| Compound | Symmetry | Theory | Interband part of Im ε(ω) at a photon energy of 3 eV | Interband part of Im ε(ω) at a photon energy of 5 eV |
|---|---|---|---|---|
| La2 Ru1 | No. 62 | DFT-r2SCAN | 17 | 5.6 |